DFT results

Formula; Symmetry; Functional; Computed band-gap energy [eV]
tetragonal ZrVGe; I4/mmm; DFT-r2SCAN; 0.0